| Formula | Space group | Theory | Result | observed |
|---|---|---|---|---|
| tetragonal Li2Ca2Ta3O10 | No. 139 | DFT (r2SCAN) | crystal density 6.48 g/cm3; energy relative to the most stable decomposition products 58 meV per atom; energy of cohesion 6.54 eV per atom; DOS at the Fermi level 0.15 per eV per atom | - |
| Ni5In | P6/mmm | DFT (r2SCAN) | V/N 12.6 A^3/atom | - |
| rhombohedral Mg2SeS | No. 160 | G0W0 from HSE06 | smallest direct quasiparticle gap from G0W0 on top of HSE06 4.93 eV; Eg^dir − Eg (HSE06+G0W0) 0.00 eV | - |
| AcPt2B | P6222 | DFT (r2SCAN) | V/N 18.9 A^3/atom | - |
| tetragonal MnFePd6 | No. 123 | DFT (r2SCAN) | crystal density 10.66 g/cm3; energy relative to the most stable decomposition products 0 meV per atom; energy of cohesion 4.33 eV per atom; DOS at the Fermi level 0.65 per eV per atom | - |
| tetragonal Sr4Bi2O | No. 107 | r2SCAN+rVV10 | rigidity modulus 27 GPa; Young's modulus E 65 GPa | - |
| monoclinic Ag2Al2Te3S | No. 5 | the RPA on the bulk modulus (on r2SCAN's orbitals) | bulk modulus in the random-phase approximation 50.5 GPa | - |
| orthorhombic YCu4Al (1 0 0) surface | No. 65 | DFT (r2SCAN) | E_vac − EF 4.08 eV | - |
| tetragonal ZrTa3C4 | No. 139 | DFT (r2SCAN) | calculated band gap 0.00 eV | - |
| monoclinic Mg2Ge3O8 | No. 12 | hybrid DFT (HSE06) | calculated band gap 5.32 eV | - |
| beta-iron monoboride | - | DFT (r2SCAN) | rigidity modulus 165 GPa; Young's modulus E 402 GPa | Young's modulus 343 GPa (298 K) |
| monoclinic Na2ZrTeO6 | No. 14 | r2SCAN+rVV10 | rigidity modulus 97 GPa; Young's modulus E 233 GPa | - |